harmonic transition-state theory on RPBE//rev-vdW-DF2 run on reaction Ru(CH3)Cp(CO)2* + H* → Ru(CH3)(CO)2* + CpH* on Ru(0001) (remark: a ligand is bound by another atom than usual; only an estimate, as no saddle converged) finished: common logarithm of the rate constant of the back reaction in s⁻¹ per site, at 300 °C and unit coverages = 2.9
r²SCAN run on monoclinic HfO2 [P21/c], In on Hf's site next to a vacancy of O, in its lowest form at each charge (remark: not checked against measurements) finished: charge-state transition level (+/-) referenced to the VBM = 2.74 eV, pressure coefficient of ε(+1/-1) − EV = -1 meV/GPa, shift per unit pressure of the (+1/-1) trap depth measured from the conduction band edge, EC − ET = 6 meV/GPa
HSE06 ΔSCF on r²SCAN geometries run on In-Ga-Zn oxide (amorphous, 2:3:1 metal atomic ratio), O atom (neighbours Ga at 1.83 Å (which has 4 O), In at 2.07 Å (6 O), In at 2.19 Å (5 O)), defect-free, melt-quenched sample 6 (remark: not checked against measurements; a learned potential made the glass) finished: O 1s core-level shift (CLS) from the mean O binding energy in the pristine film = -0.01 eV
LAK with a full core hole on r²SCAN geometries run on In-Ga-Zn oxide (amorphous, 1:3:2 metal atomic ratio), O atom (of a hydroxyl; neighbours Zn at 1.95 Å (which has 5 O), In at 2.10 Å (6 O); H at 0.983 Å; 0.98 Å from the defect) at interstitial H (charge +1; as a hydroxyl; nearest metals Zn at 2.3 Å, In at 2.6 Å, Ga at 2.8 Å, Zn at 2.9 Å and Ga at 2.9 Å) (remark: such values missed their lab check; a learned potential made the glass; includes a lasting rearrangement of the glass) finished: O K-edge NEXAFS onset shift referenced to the same atom without the defect = 1.98 eV, O K-edge absorption centroid shift relative to the same atom without the defect = 0.68 eV
DD-r²SCAN run on HfSiO4 [I41/amd], migration of the Fe interstitial, path: the lowest for long-range travel along one line, charge 0 (remark: the supercell may bias an open shell's anisotropy; not checked against measurements) finished: dE_m/dε for in-plane biaxial strain, (001) plane (ε > 0 in tension) = -63 meV/%, min. dE_m/dε over orientations (uniaxial stress ∥ [100], tensile ε > 0) = -36 meV/%, maximum strain derivative of the migration barrier over orientations, uniaxial stress along [100] (tensile strain positive) = -23 meV/%
ωB97M-V/C-PCM//B3LYP-D4 run on Si–N bond cleavage in the silicon nitride cluster model Si(NH2)F2-NHSiH3 by two HF molecules in aqueous solution, 3 extra explicit H2O, [preassociated etchant] = 1 M, associative mechanism (remark: this method missed its lab check; in ωB97M-V/SMD it lies below a neighboring minimum, so is no barrier from that side) finished: Gibbs free energy of TS3 (2 H transfers) relative to the separated reactants at 25 °C = -39.8 kJ mol⁻¹
PBEsol run on hydroxylated (0001) surface of α-Al2O3 at a bridging OH coverage of 15.3 nm⁻², band of the bend of OH bonded to two Al (mixed with the bend of CH bonded to two C and Ru; the highest in wavenumber of 3 such; one mode per cell) at the reacting site after the step Ru(chd)(CO)3 → Ru(chd)(CO)2* + CO (chd = 1,3-cyclohexadiene), simulation cell of 1.4 nm² (remark: not checked against measurements; the product may have lower forms) finished: out-of-plane IR intensity per cell = 1.4 km/mol
LAK on r²SCAN geometries run on a-In-Zn-O (cation ratio In:Zn = 1:2), O atom (bonded to 1 In and 2 Zn; to 1 In and 3 Zn without the defect; 1.48 Å from the defect) at interstitial H (charge +1; as a hydroxyl; nearest metals Zn at 2.3 Å, Zn at 2.4 Å, Zn at 2.5 Å, In at 2.6 Å and Zn at 2.7 Å) (remark: such values missed their lab check; a learned potential made the glass; includes a lasting rearrangement of the glass) finished: electric quadrupole coupling constant C_Q of the O-17 nucleus = 2.64 MHz
HSE06 on r²SCAN geometries run on amorphous In-Ga-Zn oxide (In:Ga:Zn = 1:1:4), nearest metal to an H on metal at an O vacancy holding one H (charge +1) (remark: such values missed their lab check; a learned potential made the glass; some sites include a lasting rearrangement of the glass) finished: absolute ⁶⁷Zn C_Q (mean of 9 sites where that metal is Zn) = 20.4 MHz, ⁶⁷Zn C_Q magnitude (min of 9 Zn sites) = 6.1 MHz, highest absolute value of C_Q(⁶⁷Zn) across 9 Zn-occupied sites = 35.6 MHz, 1σ dispersion in the magnitude of C_Q (e²qQ/h) for ⁶⁷Zn over 9 zinc sites = 8.9 MHz, ⁷¹Ga nuclear quadrupole coupling constant C_Q (mean absolute value, 8 sites with Ga in that position) = 16.3 MHz, lowest absolute value of e²qQ/h (C_Q) for ⁷¹Ga among 8 such sites occupied by gallium = 5.9 MHz
r²SCAN run on W at the Al site in the (111)-oriented Al3Sc/TiN coincidence-lattice interface with N-terminated TiN, solute replacing the most compressed Al atom, one per 0.87 nm², 1:4 surface-cell coincidence, 0° rotation, strain on TiN -3.4% and -3.4% (remark: not checked against measurements; an idealized interface, with no sites tried inside the TiN; the solute has traded sites with a host atom; the solute relaxes over 1 Å off that site) finished: segregation energy relative to a substitutional site in bulk Al3Sc (negative = favorable segregation) = -0.54 eV
r²SCAN with HSE06 band edges run on zinc-blende BN, Au substituting for B (remark: spin-orbit coupling matters here, and is left out; less sure for a partly filled d or f shell; the host's gap may be too narrow) finished: charge-state transition level (+/0) referenced to the VBM = 1.89 eV, donor ionization energy (+/0) = 3.90 eV, acceptor ionization energy (0/-) = 2.96 eV, charge-state transition level (0/-) under the CBM = 2.83 eV
r²SCAN+rVV10 run on Si(110) with a monolayer of H (one on each outermost Si atom), etch step (*Si)(*SiH)SiI2 + HI(g) → (*Si)SiI3 + *SiH2 (HI breaking the Si-Si chain bond; once the site has reacted with 1 HI), in-plane cell area of 1.25 nm² (remark: not checked against measurements) finished: energy of adsorption before reaction (negative = favourable) = -0.26 eV
r²SCAN+rVV10 run on a-SiO2 (4.1 OH/nm²), gain peak (mostly the antisymmetric deformation of CH3 bonded to C) in the infrared difference spectrum (after less before, reacting groups only, field normal to the surface, 20 cm-1 line width) of the step O-H* + O-Si(nPr)Cl2* → (O)2Si(nPr)Cl* + HCl (earlier: Si(nPr)Cl3 binds at O-H and loses Cl as HCl), simulation cell of 1.5 nm² (remark: such values missed their lab check in r2SCAN+rVV10; one small patch, and a learned potential made the glass; the product may have lower forms) finished: harmonic vibrational frequency = 1495 cm-1
HISS run on near-interfacial Ga_i defect in an a-HfO2/a-InGaZn4O7 stack, 5.0 Å into the amorphous HfO2 from interface 1, bonded to 6 O at charge +3 (remark: one site in one model; shallow levels aren't counted) finished: stable charge state across the a-InGaZn4O7 band gap = 3 e
r²SCAN+rVV10 on rescaled rev-vdW-DF2 geometries run on substitutional Nb at the Ni site 3.3 Å below the Ni/Si-terminated NiSi(010) surface, lattice constants ordered b < a < c (remark: the same calculation in rev-vdW-DF2 missed its lab check on pure metals) finished: Nb_Ni defect formation energy (μ_Nb from solid Nb, μ_Ni from ferromagnetic bulk Ni) = 1.93 eV, segregation energy E_seg with respect to the same type of site at a depth of 5.0 Å (negative if this site is favoured) = -0.20 eV
r²SCAN run on missing As atom with added H near the Al2O3-on-As-terminated-GaAs(001) interface, 0.7 Å deep in GaAs, interface 1, top As-terminated GaAs(001)/Al2O3 interface (remark: one site in one model; shallow levels aren't counted; includes a wider rearrangement of the stack; a stable charge may be missing; its depth differs with its charge) finished: q(EF = E_VBM), GaAs = 0.00 e, lowest-energy charge state with the Fermi level at the GaAs CBM = -2 e
LAK on r²SCAN geometries run on Ga2O3 in the amorphous phase, O atom (neighbours Ga at 1.91 Å (which has 5 O), Ga at 1.92 Å (4 O), Ga at 1.96 Å (4 O); 2.16 Å from the defect) at an O vacancy (charge +2; the missing O was bonded to 3 Ga; nearest metals Ga at 1.9 Å, Ga at 2.4 Å, Ga at 2.7 Å, Ga at 3.0 Å and Ga at 3.2 Å) (remark: such values missed their lab check; a learned potential made the glass) finished: electric quadrupole coupling constant C_Q of the O-17 nucleus = 6.46 MHz, electric-field-gradient (EFG) asymmetry η = 0.39
LAK on r²SCAN geometries run on In-Ga-Zn oxide (amorphous, 4:1:1 metal atomic ratio), O atom (bonded to 3 In and 1 Zn; 3.04 Å from the defect) at interstitial H (charge -1; as H on metal; nearest metals Zn at 1.8 Å, In at 1.8 Å, Zn at 3.2 Å, Ga at 3.4 Å and Ga at 3.7 Å) (remark: such values missed their lab check; a learned potential made the glass; usually not the lowest form at this charge; includes a lasting rearrangement of the glass) finished: electric quadrupole coupling constant C_Q of the O-17 nucleus = -3.43 MHz
RPBE-D3//r²SCAN+rVV10 run on bare m-WO3(001) with adsorbed HBr, non-dissociative adsorption, θ = 0.92 nm⁻² (remark: not checked against measurements; at best metastable, as a reacted form is lower in r2SCAN+rVV10) finished: E_ads (negative for stable adsorption) = -0.39 eV
PBEsol on rescaled r²SCAN geometries run on Mo3Si [Pm-3n], argon trapped by the silicon vacancy, argon with 12 Mo in its first coordination shell (remark: not checked against measurements; the small cell strains the interstitial, raising its energy) finished: interstitial Ar–vacancy binding energy without zero-point correction (positive = attractive) = 6.66 eV, trapping energy of interstitial argon at the vacancy (positive if trapping is favourable, including r2SCAN zero-point energy) = 6.70 eV
r²SCAN on r²SCAN+rVV10 geometries run on distorted, bare (100) slab of cubic TaN, C atom (bonded to H, O and 2 C; one of 4 alike) of intact adsorbed Ti(OiPr)4, adsorbed at an areal density of 0.65/nm² (remark: the thin slab distorts; the surface is metastable, as it has a lower form; the hole is probably overscreened in this small cell) finished: final-state Bader charge of C, including the core-hole charge = -0.56 e, Bader electrons gained by the adsorbate upon core-hole creation (overestimates the charge transfer) = 0.55
r²SCAN + one-dimensional multiphonon theory with HSE06 coupling run on HfZrO4 [Pc], Ag substituting for Hf, net magnetization 0 μB (q = -1), 1 μB (q = -2) (remark: the host also self-traps holes; other routes probably dominate; depends on where the coupling is taken; such values missed their lab check badly, and real capture can be far faster) finished: direct multiphonon-emission cross section for valence-band hole capture at room temperature, q = -2 = 2.8e-16 cm²
binary-encounter-Bethe (BEB) theory on G0W0 levels//ωB97X-D3(BJ) run on gaseous GeMe3(StBu), name: (tert-butanethiolato)trimethylgermane (remark: this method missed its lab check) finished: peak electron-impact total ionization cross section (TICS) = 29.6 Å²
PBEsol ΔSCF on r²SCAN geometries run on amorphous Ta2O5 capacitor with TiN(001) electrodes and 5.2 excess O atoms per nm², added O atom (bonded to 2 Ti at 1.82 to 1.95 Å and 1 Ta at 2.18 Å; 1.8 Å into the amorphous Ta2O5 from the electrode's outer plane) at interstitial O (1.8 Å into the amorphous Ta2O5 from the electrode's outer plane) in a stack (remark: atoms' shifts narrowly missed their lab check; one small model of the interface; includes a wider rearrangement of the stack; the shift's zero is unsure by a few tenths of an eV) finished: O 1s binding energy shift with respect to the average in defect-free amorphous Ta2O5 at 3–5.5 Å from the metal = -0.46 eV, initial-state term of ΔEB(O 1s) relative to the mean EB at 3–5.5 Å from the metal in defect-free amorphous Ta2O5 = 0.25 eV, final-state component of the O 1s CLS vs. the mean line in defect-free a-Ta2O5 at 3–5.5 Å from the metal = -0.71 eV
binary-encounter-Bethe (BEB) theory on G0W0 levels//ωB97X-D3(BJ) run on gaseous CFBrI, name: bromofluoroiodomethyl radical (remark: not checked against measurements) finished: Maxwellian-averaged ionization rate coefficient at an electron temperature of 2 eV = 4.4e-16 m³/s, Maxwellian-averaged ionization rate coefficient at an electron temperature of 3 eV = 3.3e-15 m³/s, Maxwellian-averaged ionization rate coefficient at an electron temperature of 5 eV = 2e-14 m³/s, Maxwellian-averaged ionization rate coefficient at an electron temperature of 10 eV = 9.4e-14 m³/s
transition-state theory with Eckart tunneling on r²SCAN-D4//ωB97X-D3(BJ) run on AlH(CH3)2 + SiF4 → AlH(CH3)F + SiF3CH3 (gas-phase ligand exchange) (remark: not checked against measurements) finished: log10 of the bimolecular rate constant in cm³/(molecule·s) at 100 °C (high-pressure limit) = -18.5, log10 of the bimolecular rate constant in cm³/(molecule·s) at 200 °C (high-pressure limit) = -17.7, log10 of the bimolecular rate constant in cm³/(molecule·s) at 300 °C (high-pressure limit) = -17.1, log10 of the bimolecular rate constant in cm³/(molecule·s) at 400 °C (high-pressure limit) = -16.7
PBEsol on HSE06 geometries run on hexagonal La2O3, complex formed by Ge substituting for La and Ge substituting for La, charge -1, spin 1/2, about C1 symmetry, nucleus: O with 1 Ge at 1.78 Å and 2 La at 2.42 to 2.59 Å, 1.78 Å from the atom with the most spin (remark: this charge is never the stable one) finished: isotropic ¹⁷O HFCC = -39.4 MHz, ¹⁷O anisotropic hfi parameter (A∥ − a)/2 = -17.3 MHz, ¹⁷O NQCC = -4.93 MHz, spin density integrated over the atom's Voronoi cell = 0.108 electrons
HSE06 on r²SCAN geometries run on a-In-Zn-O (cation ratio In:Zn = 5:1), In atom (bonded to 6 O; to 5 O without the defect; 2.70 Å from the defect) at interstitial H (charge -1; as a hydroxyl; nearest metals In at 2.4 Å, In at 2.7 Å, In at 2.8 Å, In at 2.8 Å and Zn at 3.2 Å) (remark: such values missed their lab check, which had only other elements; a learned potential made the glass; it may ionize in a larger cell; metals trap two of the electrons, and in HSE06 such forms are almost never as stable as charge +1; includes a lasting rearrangement of the glass) finished: quadrupole coupling constant C_Q of ¹¹⁵In = -236 MHz
rev-vdW-DF2 run on the reaction MoCp(CO)2(NO)* → MoCp(CO)(NO)* + CO* on Mo(321) precovered with 10.8 NH per nm², 1.67 nm² cell (remark: this method missed its lab check on clean surfaces' barriers; the saddle has no imaginary mode on a rigid slab; an earlier saddle may be higher; it binds differently on the clean surface; the top lies below the separated reactants or products) finished: ETS(covered) − ETS(clean), both relative to the gas phase = 4.06 eV
rev-vdW-DF2 run on a bilayer of α-In2Se3-type In2S3 (fourfold side up) on α-In2Se3-type In2S3 (fourfold side down) sliding from AbBcA BaCcB to AbBcA CbAaC stacking, at +4% biaxial strain, sites lettered from the bottom, anions in capitals (remark: not checked against measurements; this method probably binds layers somewhat too strongly; a change to the β form may be easier than sliding) finished: barrier height along the sliding path = 30.73 meV per unit cell, interlayer slip barrier per unit interface area = 2.168 meV/Å^2
PBEsol on r²SCAN+rVV10 geometries run on a free-standing (111) film of 6 cation layers cut from polar orthorhombic (Pca21) Hf0.5Zr0.5O2, polar axis c, Hf and Zr in alternate planes, with 1 × (OH⁻ added on the positive face and H⁺ added on the negative face), doped with 1 Si for Hf per 45 Å² cell, dopants in the outermost cation layer at the polarization's positive face (remark: not checked against measurements; sensitive to the arrangement of H) finished: dopant-induced shift in the vacuum-level step ΔE_vac (P+ surface minus P− surface) = -0.27 eV
PBEsol on HSE06 geometries run on GaP, complex formed by Mg substituting for Ga and Mg substituting for Ga, charge -1, spin 1/2, about C2v symmetry, nucleus: P with 3 Ga at 2.33 to 2.35 Å and 1 Mg at 2.48 Å, 3.89 Å from the atom with the most spin, mean of 2 alike (remark: probably depends on the cell's size; the isotropic part lacks core polarization; in a test radical the isotropic part was over 25% off the all-electron value) finished: ³¹P Fermi contact hyperfine constant = 30.8 MHz, ³¹P anisotropic hyperfine coupling constant b (A∥ = a + 2b) = 28.0 MHz